DFT results

1. tetragonal Al2Cu (I4/mcm), vacancy-mediated Ni diffusion, Al-site substitutional–vacancy pair, vacancy also on the Al site: RPBE on r2SCAN geometries (remark: not checked against measurements) Eb(solute–vacancy), with Eb > 0 for attraction 0.28 eV
2. P substituting for one Ta atom at a depth of 3.3 Å in Si-terminated TaSi2(10-12), P moves off-site on relaxation: RPBE on rescaled rev-vdW-DF2 geometries (remark: the same calculation in rev-vdW-DF2 missed its lab check on pure metals; metastable, as a structure with a displaced host atom lies lower; reference state: metastable, as a structure with a displaced host atom lies lower) seg. energy (ref. like site at depth 4.2 Å, negative favors this site) -0.48 eV
3. Co_4 on single-layer WS2, most stable cluster geometry obtained, surface reaction not included: PBEsol (remark: the same calculation in r2SCAN+rVV10 missed its lab check) energy gain per atom on clustering of isolated adatoms (positive if clustering is favourable) 0.61 eV, energy per metal atom referenced to the bulk phase of the metal 2.04 eV, energy released per atom on forming the adsorbed cluster from free gas-phase atoms (positive if exothermic) 3.78 eV
4. amorphous Al2O3 with 7.2×10¹⁴ OH/cm², MoOF4 adsorbed on a full inhibitor layer of aniline (bound by aniline + OH* → C6H6N* + H2O; 4.5 per nm²), A = 1.11 nm², P = 10 Pa: transition-state theory on optB88-vdW//r2SCAN+rVV10 (remark: not checked against measurements; one patch of a glass that a learned potential made; the slab has a lower form; with estimated vibrations) log10 of the fractional coverage of physisorbed or chemisorbed intact molecules in equilibrium with the gas at 400 °C, not counting reactions -8.8
5. cubic InIrLi2 (F-43m): r2SCAN+SOC (remark: not checked against measurements) G/A (ballistic) across (001) 0.644 ×10¹⁵ S/m², G/A (ballistic) across (110) 0.625 ×10¹⁵ S/m², G/A (ballistic) across (111) 0.620 ×10¹⁵ S/m², ⟨G/A⟩ in the ballistic limit, averaged over all plane normals 0.633 ×10¹⁵ S/m²
6. gas-phase dissociation Co(CO)2(NO)(CNMe)⁻ → Co(CO)2(NO)⁻ + CNMe, CNMe: methyl isocyanide: ωB97M-V//ωB97X-D3(BJ) (remark: not checked against measurements; spin-contaminated) dissociation energy at 0 K 0.28 eV
7. diamond cubic Si, Pt_{Si}–H_{i} complex, spin state with total moment 1 μB for defect charge 0 and 0 μB for defect charge -1: DD-r2SCAN (remark: the spin is unsure) (1−/0) level relative to the valence band maximum 0.71 eV, (1−/0) level's depth below the conduction band minimum 0.44 eV
8. gas-phase dissociative ionization e⁻ + SnMeI → SnI⁺ + CH3 + 2 e⁻: ωB97M-V//ωB97X-D3(BJ) (remark: not checked against measurements) thermochemical threshold at 0 K 9.33 eV
9. AlMe2Cl adsorbed on bare anatase TiO2(101), intact molecule, surface coverage 0.86 nm^-2: RPBE-D3//r2SCAN+rVV10 (remark: not checked against measurements; counts from the monomer, though the vapour can be largely dimers) electronic adsorption energy ΔE_ads, exothermic negative -1.80 eV
10. anatase TiO2 with 4 interstitial H and 1 Ti vacancy in 8 formula units, lowest arrangement found, stress-free, space group P1, the ideal anatase cell's axes a ≤ b: PBEsol (remark: the same calculation in r2SCAN+rVV10 missed its lab check) soft-mode frequency along the a axis 262 cm⁻¹, frequency of the b-polarised soft phonon 138 cm⁻¹, soft phonon frequency for polarization along c 283 cm⁻¹, Δε_soft/ε_ion along a 0.11, ratio of the soft-mode dielectric strength to the ionic permittivity along b 0.17, soft-mode share of the c-axis lattice permittivity 0.10
11. tetragonal perovskite BaO3Ti, As_{O} defect, substitutional site 1b, coordination number 2 with Ti ligands, mean bond length at the site 2.05 Å: G0W0 from r2SCAN + r2SCAN relaxation energies (remark: the perfect host is probably unstable at 0 K; an unsure finite-size correction; the host's gap is unsure; not converged with the cell's size; not checked against measurements) (3+/5+) level relative to the valence band maximum 1.44 eV
12. β-Si3N4(0001) surface terminated with 6.0 OH nm⁻² and 6.0 NH nm⁻², reaction O-H* + MoO2Br2 → O-MoO2Br* + HBr, slab cell with a surface area of 1.50 nm²: r2SCAN+rVV10 (remark: the slab has a lower form) final-state (FS) bond length of the new Mo–O bond 1.83 Å
13. chlorine atom in place of aluminum at the Σ5 [001](210) symmetric tilt grain boundary in L12 Al3Sc, site of lowest segregation energy, one solute atom per 1.12 nm²: r2SCAN distance between the chlorine solute and its closest aluminum neighbor 2.28 Å, distance between the chlorine solute and its closest scandium neighbor 2.74 Å, V_Vor(Cl solute) 19.2 Å³
14. a-HfO2 surface after ligand exchange of 6.7 OH/nm² by F, starting from 6.7 OH/nm², reaction OH(surface) + HF(g) → F(surface) + H2O(g), A = 1.20 nm² per surface cell: RPA@PBEsol//r2SCAN+rVV10 (remark: not checked against measurements; a rebuilt layer, which a real surface needn't reach; one patch of a glass that a learned potential made) mean energy change of the reaction on going from zero to this coverage -0.34 eV
15. reaction Ru(CH3NC(CH3)NCH2)(Me-amd)(CO)2* → Ru(Me-amd)(CO)2* + CH3NC(CH3)NCH2* on Ru(10-11), Me-amd: N,N'-dimethylacetamidinate: optB88-vdW//rev-vdW-DF2 (remark: this method puts whole depositions too far uphill) reaction energy with each species adsorbed separately -0.95 eV
16. cubic AlRu (Pm-3m), free-standing 2.95 nm thick (110) film, 14 ML thick: RPBE on rescaled r2SCAN geometries (remark: this method missed its lab check on elements' work functions) work function 4.59 eV
17. Hf(NEt2)4 adsorbed on hydroxylated monoclinic ZrO2(-111), with 4.5 bridging OH per nm², intact molecule, surface coverage 0.56 nm^-2: ωB97M-V//r2SCAN+rVV10 (remark: not checked against measurements; at best metastable, as a reacted form is lower in r2SCAN+rVV10) electronic adsorption energy ΔE_ads, exothermic negative -2.04 eV
18. Ti(C2H5)Cl3* → TiCl3* + C2H5* step on the Al-terminated (110) facet of γ-TiAl: harmonic transition-state theory on RPBE//rev-vdW-DF2 log10 of the forward rate constant in s⁻¹ at 200 °C 7.7, log10 of the forward rate constant in s⁻¹ at 300 °C 8.8, log10 of the forward rate constant in s⁻¹ at 400 °C 9.5
19. a Si dangling bond (backed by two Si and one O) with P in place of the Si near the interface of HfO2 on Si(001), 0.5 Å into the Si from interface 1, the upper (001) face of Si against HfO2: HSE06 (remark: one site in one model) integrated spin density in charge state -2 0.00 μB, d(P–Si), shortest bond of the P atom, q = -2 2.202 Å, IAO partial charge on P (charge state -2) -0.53 e
20. transition state of the gas-phase ligand exchange Rh(CH2CHCHCH2)Cp + Al(CH3)3 → Rh(CH2CHCHCH2)(CH3) + Al(CH3)2Cp, step 1 of 2 on the singlet surface: ωB97X-D3(BJ) d(Al–C) for the bond formed by the reaction 2.38 Å, Mayer bond order of the Al–C bond formed in the reaction 0.41
21. gaseous SnCl4(PH3), name: tetrachloro(phosphine)tin: ωB97M-V//ωB97X-D3(BJ) (remark: DFT may falsely share the charge between the ion's pieces) energy change on geometry relaxation after vertical ionization of the neutral (cation breaks into loosely associated fragments) -1.35 eV
22. La-doped HfO2/SiO2 on Si(001), Si dangling bond (backed by three Si) (charge 0; spin moment 1 μB; 0.7 Å into the Si from the Si/SiO2 interface at the channel's lower face; nearest its centre are Si at 0.0 Å, Si at 2.3 Å and Si at 2.3 Å) in a stack: PBEsol on HSE06 geometries (remark: atoms' shifts narrowly missed their lab check; one small model of the interface) defect-induced initial-state Si 2p CLS of a single atom at 0.0 Å from the centre of the defect 0.30 eV, initial-state contribution to the defect-induced Si 2p binding-energy shift ΔEB of an individual atom 2.3 Å from the defect center (algebraically lower of 2 distinct shifts at that distance) 0.03 eV, defect-induced Si 2p core-level binding energy shift (initial-state approximation, single atom at 2.3 Å from the defect centre, higher-valued of 2 groups there) 0.18 eV, defect-induced initial-state Si 2p CLS of a single atom at 2.4 Å from the centre of the defect -0.01 eV, defect-induced initial-state O 1s CLS of a single atom at 3.0 Å from the centre of the defect 0.12 eV, initial-state contribution to the defect-induced Si 2p binding-energy shift ΔEB of an individual atom 3.4 Å from the defect center (algebraically lower of 2 distinct shifts at that distance) 0.01 eV
23. the sublimation 1/2 Ga2(hmds)2(C7H17N2)2H2(s) → GaC13H36N3Si2(g) (C7H17N2 has SMILES CN(C)CC(C)(C)C[NH-]), molecular crystal, space group P21/c, 2 formula units per primitive cell: rev-vdW-DF2 (remark: this method missed its lab check on differences between like compounds; this functional's sublimation energies depend on the pseudopotentials) ΔE_sub (static, no vibrations) 160.2 kJ/mol, ΔH_sub(298 K) estimated as ΔE_static − 2RT 155.2 kJ/mol
24. one tungsten atom on an unsupported 1T-phase TiS2 monolayer with one sulfur vacancy on the upper side: r2SCAN+rVV10 (remark: not checked against measurements; a lower path may be missing; the highest hop lies on one face, not in the crossing) barrier to cross the sheet from its most stable binding site 2.36 eV
25. the reaction CH3C(CH2)N* + O* → CH3C(CH)N* + OH* on Ni(111): harmonic transition-state theory on optB88-vdW//rev-vdW-DF2 (remark: the same calculation in rev-vdW-DF2 missed its lab check on barriers) lg(kf/s⁻¹) at 200 °C, site-normalised, unit coverages 0.3, lg(kf/s⁻¹) at 300 °C, site-normalised, unit coverages 2.6, lg(kf/s⁻¹) at 400 °C, site-normalised, unit coverages 4.2, 300 °C reverse rate constant per site at unit coverages, log10(k/s⁻¹) 4.2
26. amorphous SiO2 with 4.1 OH per nm², dichlorobis(cyclopentadienyl)hafnium adsorbed on a full inhibitor layer of (dimethylamino)trimethylsilane (bound by SiMe3(NMe2) + H* → SiC3H9* + C2H7N; 2.8 per nm²), 1.45 nm² cell: HSE06-D3(BJ)//r2SCAN+rVV10 (remark: not checked against measurements; one patch of a glass that a learned potential made; the slab has a lower form) non-dissociative adsorption energy (negative if bound) -0.73 eV
27. cubic CoSi (P213), Mn_{Si} defect: r2SCAN (remark: not checked against measurements) formation energy relative to the most stable Mn site in the extreme Co-rich limit, where a native defect has zero formation energy 0.00 eV, formation energy relative to the most stable Mn site in the extreme Si-rich limit, where a native defect has zero formation energy 2.01 eV, E_f − E_f,min for Mn sites at mid-range chemical potentials 0.33 eV
28. S on Se's site in free-standing monolayer GaSe: HSE06 (remark: not checked against measurements) formation energy when neutral (from α-S and solid Se) -0.10 eV
29. amorphous In-Ga-Zn oxide (In:Ga:Zn = 1:1:2), O atom (bonded to 1 In, 1 Ga and 1 Zn; to 2 In and 1 Zn without the defect; 3.98 Å from the defect) at an O vacancy (charge 0; the missing O was bonded to 2 In and 1 Ga; nearest metals In at 2.0 Å, In at 2.4 Å, Ga at 2.6 Å, Zn at 3.1 Å and In at 3.8 Å): HSE06 on r2SCAN geometries (remark: such values missed their lab check; a learned potential made the glass) oxygen-17 quadrupolar coupling C_Q 4.59 MHz
30. InGaZnO4 (amorphous, low density, 4.75 g/cm³), Zn atom (neighbours O at 1.92, 2.00 and 2.08 Å; H at 1.67 Å; nearest metal Ga at 2.95 Å; 1.67 Å from the defect) at interstitial H (charge -1; as H on metal; nearest metals Zn at 1.7 Å, In at 2.1 Å, Zn at 2.9 Å, In at 2.9 Å and Ga at 3.3 Å): r2SCAN ΔSCF (remark: not checked against measurements; a learned potential made the glass; usually not the lowest form at this charge; without the cell's charged background, about 0.2 eV higher per unit of positive charge) Zn 2p chemical shift in binding energy, referenced to the average of all Zn sites in the defect-free film -0.18 eV
31. hexagonal AlN (P63mc), Mn on Al's site at the prismatic stacking fault on (11-20), displacement vector 1/2[1-101], charge state -1: PBEsol on r2SCAN geometries (remark: not checked against measurements) E_seg at the site nearest the fault plane, negative for binding -0.291 eV
32. interstitial O in a stack of monoclinic HfO2(010) between TiN(001) electrodes with 7.5 extra O per nm², located in the electrode at a distance of 2.4 Å from interface #1, areal concentration 9.4×10¹³ cm⁻²: r2SCAN (remark: one site in one model; the defect moves or rebonds away from this site; includes a wider rearrangement of the stack; only its sign was checked against measurements) electron barrier shift (positive for an increase in effective work function) 0.02 eV